formula & symmetry & method & theoretical band gap [eV] & experiment \\
\hline
cubic Ta$_{3}$Rh & Pm$\bar{3}$m, #221 & GGA-PBEsol & 0.00 & Ta3Rh (A15, Pm-3n): band gap 0 eV (a metal, no gap) \\